interstitial hydrogen in amorphous InGaZnO4 quenched at 270 K/ps, sample #8, 168 atoms by HISS + transition-state theory with r²SCAN prefactors (remark: a learned potential made the glass; the activation energy is too high, to judge by measurements) → log10 of the defect diffusivity in cm²/s, charge +1, 100 °C -15.5, log10 of the defect diffusivity in cm²/s, charge +1, 200 °C -12.6, log10 of the defect diffusivity in cm²/s, charge +1, 300 °C -10.8, log10 of the defect diffusivity in cm²/s, charge +1, 400 °C -9.6